Calculated properties

* ScTaC2 (space group R-3m, #166), (11-20) surface plane, film 6.3 angstroms in thickness: GGA-PBE electron work function 3.5 eV
* CoAg2Cu (space group P4mm, #99), (110) surface plane, film 7.7 angstroms in thickness: GGA-PBE electron work function 4.3 eV
* PdSi, (100) film, about 11 Å thick, with Al for the outermost Si: r²SCAN electron work function 4.3 eV
* FeCoAs2 (space group Pmn21), (010) surface, 15.6 Å film: GGA-PBE (remark: doubtful) electron work function 4.7 eV
* NbSSe (space group R3m, #160), freestanding sheet, 2L: GGA-PBE (remark: doubtful) electron work function 5.9 eV
* SnSi2CGe2 (space group Cm), (010) surface, 5.5 Å film: GGA-PBE electron work function 4.4 eV
* chromium metal, slab cut parallel to the (001) plane, approximately 10 Å thick, with Ni on the outermost Cr sites: GGA-PBEsol electron work function 5.0 eV
* AuCuSn2 (space group P-3m1, #164), (11-20) surface plane, film 4.2 angstroms in thickness: GGA-PBEsol electron work function 4.5 eV
* MnFeB8 (space group P2/m), (110) surface, 5.0 Å film: r²SCAN electron work function 5.1 eV
* NbMo2 (space group Fmmm, #69), (100) surface plane, film 4.8 angstroms in thickness: GGA-PBEsol electron work function 4.0 eV
* BaFe2Se3 (space group Pnma, #62), (001) surface plane, film 8.9 angstroms in thickness: GGA-PBEsol (remark: not the ground state) electron work function 3.9 eV
* WCu (space group P4/nmm, #129), (100) surface plane, film 4.8 angstroms in thickness: GGA-PBEsol electron work function 4.0 eV
* naquite (iron monosilicide), (001) surface plane, film 8.8 angstroms in thickness: GGA-PBE (remark: doubtful) electron work function 4.6 eV
* CoPtSi2, slab cut parallel to the (010) plane, thickness t ≈ 12 Å (ordered-cell indices): r²SCAN electron work function 4.7 eV
* WMn2B4 (space group Immm), (010) surface, 6.2 Å film: GGA-PBE electron work function 4.9 eV
* Ta2NbC3 (space group I4/mmm, #139), (110) surface plane, film 4.5 angstroms in thickness: GGA-PBE electron work function 3.3 eV